Within the RPA on the volume (on r²SCAN's orbitals), La2ThH6 in I4/mmm, No. 139 is found to have a RPA equilibrium volume of 14.25 A^3/atom. Within the RPA on the volume (on PBEsol's orbitals), Na2ZnO2 in P21/c, No. 14 is found to have a RPA equilibrium volume of 13.13 A^3/atom.